At the HSE06 hybrid DFT level, ordered Si0.5Sn0.5 (Pmma, #51) shows a calculated E_gap of 0.20 eV. At the WC level, ordered NbAs0.25P0.75 (Pmm2, #25) (+1.5% [010] uniaxial strain) (remark: doubtful) shows a density of states within about 0.2 eV of the Fermi energy of 0.139 states/eV per atom. According to MACE-MPA-0 (machine-learned potential), AgCo2Sn (F-43m, #216) has an elastic constant C11 of 119.9 GPa, an elastic constant C12 of 137.2 GPa and an elastic constant C44 of -154.3 GPa. At the DFT (PBE) level, AgZn3SbO6 (R-3c) shows a heat of formation of -0.96 eV per atom.